Computed values

| Formula | System | Method | Remark | Initial-state chemical shift of the O 1s binding energy from its mean in the defect-free film [eV] | Change in the atom's initial-state O 1s binding energy on introducing the defect [eV] |
|---|---|---|---|---|---|
| a-InGaZnO4 (cooling rate 3 K/ps) | O atom (bonded to 1 In, 1 Ga and 2 Zn; 2.75 Å from the defect) at interstitial H (charge +1; as a hydroxyl; nearest metals Ga at 2.3 Å, Ga at 2.7 Å, In at 2.8 Å, Zn at 2.9 Å and In at 3.0 Å) | r2SCAN meta-GGA | not checked against measurements; a learned potential made the glass; includes a lasting rearrangement of the glass; without the cell's charged background, about 0.2 eV higher per unit of positive charge; with the core hole its sign may differ | -0.13 | -0.15 |
| amorphous In-Ga-Zn oxide (In:Ga:Zn = 5:1:6) | O atom (bonded to 1 In and 3 Zn; 2.57 Å from the defect) at interstitial H (charge -1; as H on metal; nearest metals In at 1.9 Å, In at 1.9 Å, In at 2.8 Å, Zn at 3.0 Å and Zn at 3.2 Å) | r2SCAN meta-GGA | not checked against measurements; a learned potential made the glass; usually not the lowest form at this charge; without the cell's charged background, about 0.2 eV higher per unit of positive charge; with the core hole its sign may differ | 0.07 | 0.01 |
| amorphous indium gallium zinc oxide with an atomic ratio of In:Ga:Zn = 4:1:1 | O atom (neighbours In at 2.13 Å (which has 5 O), In at 2.17 Å (6 O), In at 2.19 Å (5 O), In at 2.19 Å (6 O); 2.37 Å from the defect) at an O vacancy holding one H (charge +1; as H on metal; the missing O was bonded to 4 In; nearest metals In at 2.0 Å, In at 2.3 Å, In at 2.6 Å, In at 2.6 Å and In at 3.5 Å) | r2SCAN meta-GGA | not checked against measurements; a learned potential made the glass; without the cell's charged background, about 0.2 eV higher per unit of positive charge; with the core hole its sign may differ | 0.57 | 0.70 |
| amorphous indium gallium zinc oxide with an atomic ratio of In:Ga:Zn = 1:1:4 | O atom (neighbours Zn at 1.90 Å (which has 4 O), Zn at 1.99 Å (4 O), In at 2.16 Å (6 O); 3.13 Å from the defect) at interstitial H (charge -1; as H on metal; nearest metals Zn at 1.7 Å, In at 1.9 Å, Zn at 2.5 Å, In at 2.9 Å and Zn at 3.2 Å) | r2SCAN meta-GGA | not checked against measurements; a learned potential made the glass; usually not the lowest form at this charge; without the cell's charged background, about 0.2 eV higher per unit of positive charge; with the core hole its sign may differ | -0.83 | -0.60 |